Calculated properties

HSE06 ΔSCF on r2SCAN geometries run on hexagonal La2O3 in P-3m1, F on O's site next to a vacancy of La, charge -2, on the O site with 4 La at 2.37 to 2.45 Å, atom: O with 3 La at 2.28 to 2.32 Å, 2.5 Å from the defect (remark: such values missed their lab check) finished: core-level O 1s binding-energy shift (relative to the same site in the perfect crystal) = -0.64 eV, core-level O 1s binding-energy shift (relative to the mean over O's sites in the perfect crystal) = -0.51 eV
PBEsol ΔSCF on HSE06 geometries run on o-Hf0.5Zr0.5O2(100)/a-SiO2 heterostructure, O atom (bonded to 1 Zr at 1.89 Å and 1 Hf at 1.94 Å with an angle of 124°; 5.1 Å from the defect's centre; 0.1 Å into the orthorhombic Hf0.5Zr0.5O2 from the interface) at an O vacancy (charge 0; 0.7 Å into the amorphous SiO2 from the interface) in a stack (remark: atoms' shifts narrowly missed their lab check; one small model of the interface; the alloy is an ordered stand-in; atoms move off their sites; not converged with the cell's size) finished: core-level O 1s binding-energy shift (relative to the same atom without the defect) = -1.63 eV, initial-state part of the O 1s shift (relative to the same atom without the defect) = -1.08 eV
r2SCAN ΔSCF run on α-quartz SiO2 in P3221, interstitial C, charge -2, atom: O with 1 C at 1.45 Å and 1 Si at 1.72 Å, part of the defect (remark: such values missed their lab check) finished: core-level O 1s binding-energy shift (relative to the perfect crystal) = -4.20 eV, initial-state part of the O 1s shift (relative to the perfect crystal) = -3.56 eV, final-state (screening) part of the O 1s shift (relative to the perfect crystal) = -0.64 eV
PBEsol ΔSCF on r2SCAN geometries run on beta-gallium sesquioxide in C2/m, monoclinic, complex formed by magnesium on the gallium site and an interstitial hydrogen atom, charge 0, on the Ga site with 6 O at 1.94 to 2.07 Å, atom: O with 1 H at 0.98 Å, 2 Ga at 1.91 to 2.09 Å and 1 Mg at 2.19 Å, 1.0 Å from the defect (remark: such values missed their lab check) finished: core-level O 1s binding-energy shift (relative to the same site in the perfect crystal) = 1.86 eV, core-level O 1s binding-energy shift (relative to the mean over O's sites in the perfect crystal) = 1.64 eV
HSE06 ΔSCF on r2SCAN geometries run on a-InGaZnO4 at a low density of 5.24 g/cm³, O atom (neighbours Ga at 1.83 Å (which has 4 O), Ga at 1.89 Å (5 O), Ga at 1.95 Å (5 O)), undefected host, quenched structure no. 1 (remark: not checked against measurements; a learned potential made the glass) finished: core-level O 1s binding-energy shift (relative to its element's mean in the defect-free film) = 0.23 eV
HSE06 ΔSCF on r2SCAN geometries run on non-crystalline In–Ga–Zn oxide with [In]:[Ga]:[Zn] = 1:1:4, O atom (of those within 4 Å) whose 1s level changes most at an O vacancy (charge 0) (remark: not checked against measurements; a learned potential made the glass; some sites may ionize in a larger cell; some sites include a lasting rearrangement of the glass) finished: core-level O 1s binding-energy shift (relative to its element's mean in the defect-free film, mean over 16 sites) = -0.07 eV, core-level O 1s binding-energy shift (relative to its element's mean in the defect-free film, lowest of 16 sites) = -0.62 eV, core-level O 1s binding-energy shift (relative to its element's mean in the defect-free film, highest of 16 sites) = 0.45 eV, scatter (1σ) of the core-level O 1s binding-energy shift (over 16 sites) = 0.35 eV, core-level O 1s binding-energy shift (relative to its element's mean in the defect-free film, mean over the 4 sites where it's bonded to 1 Ga and 3 Zn) = 0.12 eV, core-level O 1s binding-energy shift (relative to its element's mean in the defect-free film, mean over the 4 sites where it's bonded to 4 Zn) = -0.10 eV
LAK ΔSCF on r2SCAN geometries run on non-crystalline In–Ga–Zn oxide with [In]:[Ga]:[Zn] = 1:2:1, O atom (neighbours Ga at 1.86 Å (which has 5 O), In at 2.24 Å (5 O), In at 2.26 Å (5 O), In at 2.36 Å (6 O); 2.53 Å from the defect) at an O vacancy holding one H (charge +1; as H on metal; the missing O was bonded to 1 In and 2 Ga; nearest metals Ga at 1.9 Å, In at 2.0 Å, Ga at 2.9 Å, In at 3.1 Å and Zn at 3.3 Å) (remark: not checked against measurements; a learned potential made the glass; includes a lasting rearrangement of the glass; without the cell's charged background, about 0.2 eV higher per unit of positive charge) finished: core-level O 1s binding-energy shift (relative to its element's mean in the defect-free film) = -0.14 eV
PBEsol ΔSCF on r2SCAN geometries run on bixbyite scandium sesquioxide, complex formed by a vacancy on the scandium sublattice and an interstitial hydrogen atom, charge -2, on the Sc site with 6 O at 2.08 to 2.16 Å, atom: O with 3 Sc at 1.97 to 2.06 Å, 2.4 Å from the defect (remark: such values missed their lab check) finished: core-level O 1s binding-energy shift (relative to the perfect crystal) = -1.13 eV
r2SCAN ΔSCF on HSE06 geometries run on a-SiO2/a-InGaZnO4 stack, O atom (bonded to 1 H at 1.01 Å, 1 Ga at 1.97 Å and 2 In at 2.17 to 2.42 Å; bonded to the added H; 4.1 Å into the amorphous InGaZnO4 from the interface) at Sn on Ga's site with added H (charge +2; 3.1 Å into the amorphous InGaZnO4 from the interface) in a stack (remark: atoms' shifts narrowly missed their lab check; one small model of the interface) finished: core-level O 1s binding-energy shift (relative to the same atom without the defect) = 2.29 eV
PBEsol ΔSCF on r2SCAN geometries run on metal-insulator-metal structure with Mo(110) electrodes and an amorphous Al2O3 dielectric, O atom (bonded to 2 Al at 1.75 to 1.81 Å and 2 Mo at 2.26 to 2.46 Å; 1.9 Å into the amorphous Al2O3 from the electrode's outer plane) in a stack (remark: atoms' shifts narrowly missed their lab check; one small model of the interface; the stack has a lower, rebuilt form; the shift's zero is unsure by a few tenths of an eV) finished: core-level O 1s binding-energy shift (relative to the mean line 3 to 5.5 Å from the metal in the amorphous Al2O3) = -0.15 eV, initial-state part of the O 1s shift (relative to the mean line 3 to 5.5 Å from the metal in the amorphous Al2O3) = 0.70 eV, final-state (screening) part of the O 1s shift (relative to the mean line 3 to 5.5 Å from the metal in the amorphous Al2O3) = -0.85 eV
PBEsol ΔSCF on r2SCAN geometries run on beta-trisilicon tetranitride in P6_3/m, hexagonal, complex formed by carbon on the nitrogen site and an interstitial oxygen atom, charge -1, on the N site with 3 Si at 1.73 to 1.74 Å, atom: O with 1 C at 1.49 Å and 1 Si at 1.87 Å, part of the defect (remark: such values missed their lab check) finished: core-level O 1s binding-energy shift (relative to O on N's site at charge +1) = -4.11 eV
HSE06 ΔSCF run on o-HfO2(100)/a-Al2O3 heterostructure, O atom (bonded to 4 Al at 1.78 to 2.03 Å; 1.5 Å into the amorphous Al2O3 from the interface) in a stack (remark: atoms' shifts narrowly missed their lab check; one small model of the interface; the band offset between the layers probably has the wrong sign) finished: core-level O 1s binding-energy shift (relative to the mean line inside the orthorhombic HfO2) = 0.43 eV
r2SCAN ΔSCF on HSE06 geometries run on amorphous SiO2 on rutile SnO2(101), O atom (bonded to 2 Si at 1.60 to 1.61 Å with an angle of 138°; 6.4 Å into the amorphous SiO2 from the interface) in a stack (remark: atoms' shifts narrowly missed their lab check; one small model of the interface; includes this model's interface dipole) finished: core-level O 1s binding-energy shift (relative to the mean line inside the rutile SnO2) = 1.04 eV
r2SCAN ΔSCF run on amorphous ternary oxide containing indium and zinc in a mole ratio of 1 to 3, O atom (neighbours Zn at 1.88 Å (which has 3 O), Zn at 1.95 Å (4 O), Zn at 1.99 Å (4 O), Zn at 2.00 Å (4 O); 3.8 Å from the defect) at an O vacancy holding one H (charge -1; as H on metal; the missing O was bonded to 3 In and 1 Zn; nearest metals In at 1.7 Å, Zn at 2.0 Å, Zn at 2.2 Å, Zn at 2.7 Å and Zn at 3.0 Å) (remark: not checked against measurements; a learned potential made the glass; it may ionize in a larger cell; metals trap two of the electrons, and in HSE06 such forms are almost never as stable as charge +1; without the cell's charged background, about 0.2 eV higher per unit of positive charge) finished: core-level O 1s binding-energy shift (relative to its element's mean in the defect-free film) = 0.75 eV
HSE06 ΔSCF on r2SCAN+rVV10 geometries run on hydroxylated (-111) surface of monoclinic HfO2 with 2.3 terminal and 2.3 bridging OH groups per nm², O atom (in C13H17HfO; bonded to C and Hf, and to Hf of the surface) of the adsorbed product of the step O-H* + Hf(MeCp)2Me(OMe) → O-Hf(MeCp)2(OMe)* + CH4, θ = 0.76 nm⁻² (remark: not checked against measurements; the product may have lower forms) finished: core-level O 1s binding-energy shift (relative to O bonded to C and Hf in gaseous Hf(MeCp)2Me(OMe)) = 0.52 eV
PBEsol ΔSCF on HSE06 geometries run on o-Hf0.5Zr0.5O2(100)/a-Al2O3 heterostructure, O atom (bonded to 3 Al at 1.75 to 1.97 Å; 2.4 Å from the defect's centre; 2.4 Å into the amorphous Al2O3 from the interface) at interstitial H (charge -1; 2.3 Å into the amorphous Al2O3 from the interface) in a stack (remark: atoms' shifts narrowly missed their lab check; one small model of the interface; the alloy is an ordered stand-in; includes a wider rearrangement of the stack; atoms move off their sites) finished: core-level O 1s binding-energy shift (relative to the same atom without the defect) = -0.84 eV, initial-state part of the O 1s shift (relative to the same atom without the defect) = -0.88 eV, final-state (screening) part of the O 1s shift (relative to the same atom without the defect) = 0.04 eV
HSE06 ΔSCF on r2SCAN geometries run on corundum (aluminum(III) oxide), antimony on the aluminum site, charge 0, atom: O with 3 Al at 1.81 to 1.91 Å, 1 Sb at 2.12 Å and 1 O at 2.32 Å, 2.1 Å from the defect (remark: such values missed their lab check) finished: core-level O 1s binding-energy shift (relative to the perfect crystal) = -0.67 eV
PBEsol ΔSCF on HSE06 geometries run on a-Al2O3/a-InGaZnO4 stack, O atom (bonded to 1 Ga at 1.81 Å, 1 Zn at 1.88 Å and 1 In at 2.16 Å; 1.7 Å into the amorphous InGaZnO4 from the interface) in a stack (remark: atoms' shifts narrowly missed their lab check; one small model of the interface) finished: core-level O 1s binding-energy shift (relative to the mean line inside the amorphous InGaZnO4) = -0.56 eV, initial-state part of the O 1s shift (relative to the mean line inside the amorphous InGaZnO4) = -0.89 eV, final-state (screening) part of the O 1s shift (relative to the mean line inside the amorphous InGaZnO4) = 0.33 eV
RPBE ΔSCF on r2SCAN+rVV10 geometries run on half-monolayer (2×1) phase of O in triply coordinated sites on Mo(110), O atom (bonded to C) of intact adsorbed tricarbonyl(1,3-cyclohexadiene)ruthenium, θ = 0.89 nm⁻² (remark: not checked against measurements; at best metastable, as a reacted form is lower) finished: core-level O 1s binding-energy shift (relative to O bonded to C in gaseous Ru(chd)(CO)3, after adding the adsorbate-free surface's work function) = -1.24 eV
PBEsol ΔSCF on HSE06 geometries run on SiO2 film on the Si(111) substrate, O atom (bonded to 2 Si at 1.60 to 1.67 Å with an angle of 151°; 4.0 Å from the defect's centre; 0.9 Å into the amorphous SiO2 from the interface) at interstitial H (charge -1; 3.0 Å into the Si from the interface) in a stack (remark: atoms' shifts narrowly missed their lab check; one small model of the interface) finished: core-level O 1s binding-energy shift (relative to the mean line inside the amorphous SiO2 without the defect) = -1.50 eV, initial-state part of the O 1s shift (relative to the mean line inside the amorphous SiO2 without the defect) = -0.41 eV, final-state (screening) part of the O 1s shift (relative to the mean line inside the amorphous SiO2 without the defect) = -1.09 eV
RPBE ΔSCF on r2SCAN+rVV10 geometries run on bare NiSi(010), in the setting Pnma, whose b is the shortest axis, O atom (in O3Ru; bonded to Ru, and to 2 Ni of the surface) of reacted RuO4 (split into O3Ru (on Ni and Si) and O (on Si)), coverage 0.89 per nm² (remark: not checked against measurements; the thin slab distorts; the surface is metastable, as it has a lower form; other products may be lower) finished: core-level O 1s binding-energy shift (relative to O bonded to Ru in gaseous RuO4, after adding the adsorbate-free surface's work function) = -4.83 eV
r2SCAN ΔSCF run on amorphous ternary oxide containing indium and gallium in a mole ratio of 1 to 5, O atom (neighbours Ga at 1.91 Å (which has 5 O), In at 2.12 Å (6 O), In at 2.13 Å (5 O); 2.78 Å from the defect) at an O vacancy (charge 0; the missing O was bonded to 1 In and 2 Ga; nearest metals In at 1.5 Å, Ga at 1.8 Å, Ga at 2.5 Å, Ga at 3.4 Å and Ga at 3.7 Å) (remark: not checked against measurements; a learned potential made the glass) finished: core-level O 1s binding-energy shift (relative to its element's mean in the defect-free film) = -0.59 eV
r2SCAN ΔSCF run on non-crystalline In–Ga–Zn oxide with [In]:[Ga]:[Zn] = 2:1:1, O atom (neighbours Ga at 1.93 Å (which has 5 O), Zn at 1.98 Å (4 O), In at 2.25 Å (5 O), In at 2.37 Å (5 O); 2.55 Å from the defect) at an O vacancy (charge 0; the missing O was bonded to 1 In, 1 Ga and 1 Zn; nearest metals Ga at 1.4 Å, In at 1.8 Å, Zn at 2.0 Å, In at 3.6 Å and In at 3.8 Å) (remark: not checked against measurements; a learned potential made the glass) finished: core-level O 1s binding-energy shift (relative to its element's mean in the defect-free film) = -0.35 eV
HSE06 ΔSCF run on a-Al2O3/a-In3GaZn2O8 stack, O atom (bonded to 1 Zn at 1.89 Å and 2 In at 2.02 to 2.03 Å; 7.1 Å into the amorphous In3GaZn2O8 from the interface) in a stack (remark: atoms' shifts narrowly missed their lab check; one small model of the interface) finished: core-level O 1s binding-energy shift (relative to the mean line inside the amorphous In3GaZn2O8) = -1.09 eV
PBEsol ΔSCF on r2SCAN+rVV10 geometries run on bare TiN(100), O atom (bonded to C, and to Ti of the surface; O-C 1.23 Å, O-surface Ti 2.11 Å) of intact adsorbed Mo(CO)6, coverage 0.86 per nm² (remark: not checked against measurements) finished: core-level O 1s binding-energy shift (relative to O bonded to C in gaseous hexacarbonylmolybdenum, after adding the adsorbate-free surface's work function) = -5.05 eV
PBEsol ΔSCF on r2SCAN geometries run on HfZrO4 in Pc, Y on Hf's site, polar orthorhombic phase, Hf and Zr in alternate (001) planes, charge -1, atom: O with 1 Zr at 2.06 Å, 1 Hf at 2.07 Å and 1 Y at 2.16 Å, 2.2 Å from the defect (remark: such values missed their lab check) finished: core-level O 1s binding-energy shift (relative to the same site in the perfect crystal) = -0.39 eV, core-level O 1s binding-energy shift (relative to the mean over O's sites in the perfect crystal) = -0.61 eV
r2SCAN ΔSCF run on anatase TiO2 in I41/amd, Mg on Ti's site, charge 0, atom: O with 1 O at 1.51 Å and 2 Ti at 1.96 to 2.03 Å, 2.5 Å from the defect (remark: such values missed their lab check; metastable, as the same atoms form a lower defect) finished: core-level O 1s binding-energy shift (relative to the perfect crystal) = 2.49 eV, initial-state part of the O 1s shift (relative to the perfect crystal) = 2.16 eV, final-state (screening) part of the O 1s shift (relative to the perfect crystal) = 0.33 eV
r2SCAN ΔSCF on HSE06 geometries run on Al2O3-covered GaN(0001), O atom (bonded to 2 Al at 1.80 to 1.81 Å and 1 Ga at 2.05 Å; 1.5 Å from the defect's centre; 0.8 Å into the amorphous Al2O3 from the interface at the Ga face (0001) of GaN) at an O vacancy (charge +2; 0.8 Å into the amorphous Al2O3 from the interface at the Ga face (0001) of GaN) in a stack (remark: atoms' shifts narrowly missed their lab check; one small model of the interface; the glass has partly ordered; includes a wider rearrangement of the stack) finished: core-level O 1s binding-energy shift (relative to the same atom without the defect) = 1.71 eV
LAK ΔSCF on r2SCAN geometries run on TiN(001)/a-ZrO2/TiN(001) stack, O atom (bonded to 3 Zr at 2.06 to 2.11 Å; 4.2 Å into the amorphous ZrO2 from the electrode's outer plane) in a stack (remark: atoms' shifts narrowly missed their lab check; one small model of the interface; the stack has a lower, rebuilt form; the shift's zero is unsure by a few tenths of an eV) finished: core-level O 1s binding-energy shift (relative to the mean line 3 to 5.5 Å from the metal in the amorphous ZrO2) = 0.34 eV
r2SCAN ΔSCF on r2SCAN+rVV10 geometries run on AlN(0001) with 0.75 ML NH2 and 0.25 ML NH3 together capping every top Al atom, O atom (in CHO2, which has no bond to the surface; bonded to C; accepting 2 H bonds from N; one of 2 alike) of reacted HCOOH (split into CHO2 (with no bond to the surface) and H (on N)), θ = 1.00 nm⁻² (remark: not checked against measurements; the slab has an unscreened polarization field; other products may be lower) finished: core-level O 1s binding-energy shift (relative to O bonded to C in gaseous HCOOH) = -4.11 eV, initial-state part of the O 1s shift (relative to O bonded to C in gaseous HCOOH) = -2.37 eV, final-state (screening) part of the O 1s shift (relative to O bonded to C in gaseous HCOOH) = -1.74 eV
LAK ΔSCF on r2SCAN geometries run on amorphous ternary oxide containing indium and gallium in a mole ratio of 1 to 1, O atom (of a hydroxyl; neighbours Ga at 2.06 Å (which has 5 O), In at 2.25 Å (5 O); H at 0.980 Å; 0.98 Å from the defect) at interstitial H (charge -1; as a hydroxyl; nearest metals Ga at 2.5 Å, In at 2.6 Å, Ga at 2.8 Å, In at 3.2 Å and In at 3.3 Å) (remark: a learned potential made the glass; metals trap two of the electrons, and in HSE06 such forms are almost never as stable as charge +1; without the cell's charged background, about 0.2 eV higher per unit of positive charge) finished: core-level O 1s binding-energy shift (relative to its element's mean in the defect-free film) = 0.51 eV
HSE06 ΔSCF run on HfO2/SiO2 (Al-doped) on Si(001), O atom (bonded to 1 Si at 1.63 Å and 2 Hf at 2.20 to 2.24 Å; 0.6 Å into the amorphous SiO2 from the SiO2/HfO2 interface nearest the channel's lower face) in a stack (remark: atoms' shifts narrowly missed their lab check; one small model of the interface) finished: core-level O 1s binding-energy shift (relative to the mean line inside the amorphous SiO2 on the channel's upper face) = -0.28 eV